{"formula": "rhombohedral Pb2RuSrO6", "sg": "R-3", "xc": "BLYP", "ΔE_f [eV/atom]": -1.55}
{"formula": "tetragonal AgCo3Ru2", "sg": "P4/mmm", "xc": "MS2", "remark": "doubtful: it includes the strain energy of another functional's geometry", "ΔE_f [eV/atom]": 0.21}
{"formula": "monoclinic Hf2Y2O7", "sg": "C2/m", "xc": "MACE-MPA-0 (machine-learned potential)", "ΔE_f [eV/atom]": -3.67}
{"formula": "rhombohedral Al4CuPtRh2", "sg": "R-3m", "xc": "r2SCAN", "ΔE_f [eV/atom]": -0.89}
{"formula": "ZrRuAl2", "sg": "F-43m", "xc": "vdW-DF-cx", "remark": "doubtful: it includes the strain energy of another functional's geometry", "ΔE_f [eV/atom]": -0.51}
{"formula": "K2CdThTeS3", "sg": "Pm", "xc": "PBEsol", "ΔE_f [eV/atom]": -1.31}
{"formula": "monoclinic K4CsF5", "sg": "C2/m", "xc": "LDA", "remark": "doubtful: it includes the strain energy of another functional's geometry", "ΔE_f [eV/atom]": -2.88}
{"formula": "trigonal HfTaS3Se", "sg": "P3m1", "xc": "rVV10", "ΔE_f [eV/atom]": -1.30}
{"formula": "KAu2SbSe4", "sg": "I-42m", "xc": "HSE06", "remark": "doubtful: it includes the strain energy of another functional's geometry", "ΔE_f [eV/atom]": -0.24}
{"formula": "tetragonal ZnAg2O4", "sg": "I41/a", "xc": "r2SCAN+D3(BJ)-ATM", "remark": "doubtful: it includes the strain energy of another functional's geometry", "ΔE_f [eV/atom]": -0.46}
{"formula": "K2SnZn2Te4", "sg": "C2/m", "xc": "SCAN+rVV10", "remark": "doubtful: it includes the strain energy of another functional's geometry", "ΔE_f [eV/atom]": -0.65}
{"formula": "orthorhombic Zn3CuIr2", "sg": "Cmmm", "xc": "SCAN", "remark": "doubtful: it includes the strain energy of another functional's geometry", "ΔE_f [eV/atom]": -0.16}
{"formula": "tetragonal CuGeP2", "sg": "I-42d", "xc": "PET-MAD-S 1.6 (machine-learned potential)", "ΔE_f [eV/atom]": -0.07}
{"formula": "tetragonal SrSiP", "sg": "P4/nmm", "xc": "r2SCAN", "ΔE_f [eV/atom]": -0.65}
{"formula": "tetragonal CuAgTi2", "sg": "P4mm", "xc": "HSE06", "remark": "doubtful: it includes the strain energy of another functional's geometry", "ΔE_f [eV/atom]": -0.05}
{"formula": "tetragonal Sn2ZnCdSb4", "sg": "I-4", "xc": "r2SCAN+SOC", "remark": "doubtful: it includes the strain energy of another functional's geometry", "ΔE_f [eV/atom]": -0.09}